DFT results

formula	system	method	remark	result
(110) slab in vacuum with 4 cation layers cleaved from bulk α-PbO2-type SnO2 (space group Pbcn)	indexed on a 4.7 × 5.7 × 5.2 Å cell, with 2 HF taken up on each face per 39 Å² cell	r2SCAN+rVV10	not checked against measurements; sensitive to the arrangement of H	vacuum-level difference ΔE_vac between the two sides (absolute value) 0.00 eV; ionization energy shift with respect to the bare film (referenced to the bulk band edge, average of both faces) 1.01 eV
unsupported 6-cation-layer ZrO2 (001) slab cleaved from the antipolar Pbca phase	indexed on a 10.1 × 5.3 × 5.1 Å cell, with 2 × (O replaced by NH) on each face per 53 Å² cell	r2SCAN on r2SCAN+rVV10 geometries	not checked against measurements; sensitive to the arrangement of H	vacuum-level difference ΔE_vac between the two sides (absolute value) 0.00 eV
unsupported (001) nanosheet comprising 8 cationic layers of t-Hf0.5Zr0.5O2 (P42/nmc)	indexed on a 3.6 × 3.6 × 5.2 Å cell, Hf and Zr in alternate planes, with 2 H2O taken up on each face per 26 Å² cell	PBEsol on r2SCAN+rVV10 geometries	not checked against measurements; it may have no barrier to the lower form; sensitive to the arrangement of H; only metastable	vacuum-level difference ΔE_vac between the two sides (absolute value) 0.78 eV
(100) slab in vacuum with 6 cation layers cleaved from bulk α-PbO2-type GeO2 (space group Pbcn)	indexed on a 4.3 × 5.3 × 4.8 Å cell, with 1 HF taken up on each face per 25 Å² cell	r2SCAN+rVV10	not checked against measurements; sensitive to the arrangement of H	vacuum-level difference ΔE_vac between the two sides (absolute value) 0.00 eV; ionization energy shift with respect to the bare film (referenced to the bulk band edge, average of both faces) -0.17 eV
isolated slab with 5 metal-atom layers built from bulk Fm-3m HfO2 in the (111) orientation	with 1 HF taken up on each face per 44 Å² cell	PBEsol on r2SCAN+rVV10 geometries	not checked against measurements; the film left that phase as it relaxed, and what it became depends on the search; sensitive to the arrangement of H	vacuum-level difference ΔE_vac between the two sides (absolute value) 0.00 eV
6-cation-layer (100) free-standing slab of AlN in the body-centred tetragonal (P42/mnm) phase	indexed on a 5.3 × 5.3 × 3.1 Å cell, 2×1 cell, with 3 H2O taken up on each face per 33 Å² cell	LDA on r2SCAN+rVV10 geometries	not checked against measurements; sensitive to the arrangement of H	vacuum-level difference ΔE_vac between the two sides (absolute value) 0.00 eV
I41/amd TiO2 (anatase) as a freestanding (100) slab 8 cation layers thick	2×1 cell, with 4 NH3 taken up on each face per 72 Å² cell	r2SCAN+rVV10	not checked against measurements; sensitive to the arrangement of H	vacuum-level difference ΔE_vac between the two sides (absolute value) 0.00 eV; ionization energy shift with respect to the bare film (referenced to the bulk band edge, average of both faces) -2.54 eV
(100)-cut slab of B1-ZnO (Fm-3m) with 8 cationic layers and vacuum on both sides	2×2 cell, with 4 H2O taken up on each face per 36 Å² cell	r2SCAN+rVV10	not checked against measurements; sensitive to the arrangement of H	vacuum-level difference ΔE_vac between the two sides (absolute value) 0.01 eV; ionization energy shift with respect to the bare film (referenced to the bulk band edge, average of both faces) 0.52 eV